We ran PET-OMat-S (machine-learned potential) on Sr2CoVO6 (P4/mmm, no. 123) and found that its elastic constant C44 is 91.60 GPa, its Poisson's ratio (Hill average) is 0.239, its longitudinal speed of sound in a polycrystal is 6.522 km/s, its transverse speed of sound in a polycrystal is 3.822 km/s and its elastic Debye temperature is 553.6 K.

We ran Stillinger-Weber (force field) on Cd6Se5Te (P3m1, no. 156) and found that its shear modulus (Hill average) is 28.13 GPa, its Young's modulus (Hill average) is 71.21 GPa, its elastic constant C11 is 88.37 GPa, its elastic constant C12 is 32.55 GPa, its elastic constant C13 is 29.59 GPa and its elastic constant C33 is 95.91 GPa.

Experimentally, unstrained BeO (wurtzite, P63mc) has an electronic permittivity of 2.95. When BeO (F-43m) (-0.8% biaxial strain in the (111) plane) is calculated with DFT-PBE, the lowest optical phonon at the zone centre (negative if imaginary) is 697.5 cm⁻¹ and the mean electronic relative permittivity is 3.103.

We ran DFT-PBEsol on ZrMoN2 (C2/m) (+0.8% biaxial strain in the (001) plane) and found that its volume is 11.1 Å³/atom.